tetragonal TiWO4 [No. 119], -2.25% isotropic strain within the (001) plane by PBEsol -> DOS within ~0.2 eV of E_F 0.253 states/eV per atom, ΔE vs. the undeformed cell 28.29 meV/atom, average of the two in-plane principal stresses (tension taken as positive) -19.45 GPa
TiN, (001) biaxial strain, ε_∥ = +1.5%, ε_⊥ = 0 by PBE -> DOS within ~0.2 eV of E_F 0.448 states/eV per atom, Fermi velocity averaged over the Fermi surface 6.712 10⁵ m/s, ΔE vs. the undeformed cell 8.548 meV/atom, average of the two in-plane principal stresses (tension taken as positive) 9.515 GPa
trigonal HfMoN2 [No. 156], with the lattice vectors of TiMoN2 by PW91 -> DOS within ~0.2 eV of E_F 0.474 states/eV per atom
rhombohedral Mg2AuCu3 [No. 166], -0.75% isotropic strain within the (0001) plane by PBE+D3 -> DOS within ~0.2 eV of E_F 0.424 states/eV per atom
tetragonal LaYTi2O6 [No. 123], at 9 GPa by PBEsol -> DOS within ~0.2 eV of E_F 0.370 states/eV per atom
monoclinic Ru2RhCo [No. 10], [100], [010] shear strain component = +1.12% by rVV10 -> DOS within ~0.2 eV of E_F 1.314 states/eV per atom, Fermi velocity averaged over the Fermi surface 4.085 10⁵ m/s, ΔE vs. the undeformed cell 0.918 meV/atom, shear stress 1.950 GPa
tetragonal BaFe2As2, +1.6% uniaxial deformation along [001] by PBEsol -> DOS within ~0.2 eV of E_F 0.668 states/eV per atom, ΔE vs. the undeformed cell 0.920 meV/atom, uniaxial stress σ (positive in tension) 0.861 GPa
Mn3RhN [Pm-3m] by PBE+rVV10L -> DOS within ~0.2 eV of E_F 1.369 states/eV per atom
Si3CGe2 [P3m1], +3% biaxial strain in the (0001) plane by SCAN -> DOS within ~0.2 eV of E_F 0.067 states/eV per atom, ΔE vs. the undeformed cell 20.40 meV/atom, average of the two in-plane principal stresses (tension taken as positive) 6.013 GPa
B2 RuZr [Pm-3m] by PBE -> DOS within ~0.2 eV of E_F 0.304 states/eV per atom, Fermi velocity averaged over the Fermi surface 5.992 10⁵ m/s
rhombohedral Zr2CN [No. 166] by PBE -> DOS within ~0.2 eV of E_F 0.257 states/eV per atom, Fermi velocity averaged over the Fermi surface 8.044 10⁵ m/s
BaAu5 [P6/mmm], +3% uniaxial strain along [1-100] by PBEsol (remark: doubtful: the k-mesh, or the interpolation on it, may be too coarse) -> DOS within ~0.2 eV of E_F 0.438 states/eV per atom